First-principles data

At the r²SCAN+U level, CrTi(PO4)2 in P1 shows a gap slope with pressure of -3.7 meV/GPa, a calculated gap slope with log volume of 0.49 eV, a log moment slope with log volume of 0.18 and a hydrostatic bulk modulus of 133 GPa.